compound  symmetry  case  theory  phonon frequency below which 50% of the heat is carried [cm^-1]  phonon frequency below which 90% of the heat is carried [cm^-1]
PdSeO4  C2/c  at 300 K  DFT (r2SCAN)  47  196
AlZn2O2N  Cmc2_1, #36  at 300 K  DFT (r2SCAN)  67  123
Pt2RbS3  R-3m, #166  at 300 K  DFT (r2SCAN)  48  170
MnNiNd2O6 double perovskite  -  at 300 K  r²SCAN+U  56  190
Ti4La2O11  C2/c, #15  at 600 K  DFT (r2SCAN)  52  287
SnCoMn2  Imm2, #44  at 600 K  DFT (r2SCAN)  74  159
VZnO3  Cmcm, #63  at 300 K  r²SCAN+U  60  355
strontium orthogermanate (Sr2GeO4)  P2_1/c, #14  at 300 K  DFT (r2SCAN)  53  172
LaRhTeO6  P-31c  at 600 K  DFT (r2SCAN)  74  277
Ni2SrTeO6  R3, #146  at 600 K  r²SCAN+U  49  130
BaSnF6  R-3  at 300 K  DFT (r2SCAN)  62  234
α-trizinc bis(orthophosphate)  -  at 300 K  DFT (r2SCAN)  48  116
SnIn2MnO6  R3, #146  at 300 K  r²SCAN+U  59  145
barium bromapatite (Ba5(PO4)3Br)  -  at 300 K  DFT (r2SCAN)  36  98
CuHo2B4O10  P2_1/c, #14  at 600 K  DFT (r2SCAN)  65  630
VRbBr3  P6_3cm, #185  at 300 K  r²SCAN+U+rVV10  76  228
orthorhombic copper metagermanate  -  at 600 K  r²SCAN+rVV10  105  267
GaMnAg2Se4  I-4, #82  at 300 K  r²SCAN+rVV10  23  85
Ca4SbNTe  Cmcm  at 600 K  r²SCAN+rVV10  48  203
BaNi(SeO4)2  R-3  at 300 K  r²SCAN+U  53  171
silver metaantimonate (AgSbO3)  C2/m, #12  at 600 K  DFT (r2SCAN)  66  365
CdSeO3  Pnma  at 300 K  DFT (r2SCAN)  55  143
AgAlSiO4  I-4  at 600 K  DFT (r2SCAN)  108  426
FeLaTeO6  P-31c, #163  at 300 K  r²SCAN+U  63  213